Calculations on IrNiGe2 [P21/m] with PBEsol yield an atomic volume of 14 Å^3/atom.